CdRbSb in P4/nmm, biaxially strained by +2.4% in the (001) plane
functional: PET-OMAD-S+D3(BJ) (machine-learned potential)
lowest zone-centre optic mode frequency (negative when imaginary): 40.32 1/cm

hexagonal zinc telluride in P6₃mc
functional: GGA-PBEsol
lowest zone-centre optic mode frequency (negative when imaginary): 39.10 1/cm

Y2Ni3PCl in R3m
functional: MACE-MPA-0 (machine-learned potential)
remark: doubtful: it relaxed to a cell whose proportions differ from the given one's by over 8%
lowest zone-centre optic mode frequency (negative when imaginary): 57.80 1/cm

Al₃SbAs₂ in I4̄m2
functional: PET-OMat-S (machine-learned potential)
lowest zone-centre optic mode frequency (negative when imaginary): 69.70 1/cm

AuPt₇ in Fm3̄m
functional: GFN1-xTB (tight binding)
lowest zone-centre optic mode frequency (negative when imaginary): 79.04 1/cm

Hf₃PbBa₂O₉ in P4/mmm
functional: SevenNet-0 (machine-learned potential)
lowest zone-centre optic mode frequency (negative when imaginary): -82.90 1/cm

Al₃CuIrMo₃ in P3m1
functional: PET-MAD-S 1.6 (machine-learned potential)
lowest zone-centre optic mode frequency (negative when imaginary): 91.51 1/cm

PdPtSi in I4̄m2
functional: GGA-PBEsol
lowest zone-centre optic mode frequency (negative when imaginary): 175.4 1/cm

CuAl₂ in P3̄m1, biaxially strained by +1.5% in the (112̄0) plane
functional: GGA-PBEsol
lowest zone-centre optic mode frequency (negative when imaginary): 151.2 1/cm

CaNa₂NI in P4/mmm
functional: PET-OMat-S (machine-learned potential)
lowest zone-centre optic mode frequency (negative when imaginary): 62.44 1/cm

TiSnS4, sheet, +1.5% biaxial strain in its plane
functional: GGA-PBE
lowest zone-centre optic mode frequency (negative when imaginary): -133.5 1/cm

GaAgCs₂Cl₆ in P3̄m1, uniaxial [0001] strain of +0.8%
functional: SevenNet-l3i5+D3(BJ) (machine-learned potential)
lowest zone-centre optic mode frequency (negative when imaginary): 31.77 1/cm

Sn₂GeSiO₈ in C2
functional: MACE-MPA-0+D3(BJ) (machine-learned potential)
lowest zone-centre optic mode frequency (negative when imaginary): 66.91 1/cm

delta-CuTi, +3.6% [100] uniaxial strain, lateral dimensions fixed
functional: GGA-PBEsol
lowest zone-centre optic mode frequency (negative when imaginary): 192.0 1/cm

titanium diselenide in P6₃/mmc
functional: rVV10
lowest zone-centre optic mode frequency (negative when imaginary): 21.16 1/cm

ReTcB4 in C2/m
functional: MACE-MPA-0 (machine-learned potential)
lowest zone-centre optic mode frequency (negative when imaginary): 121.7 1/cm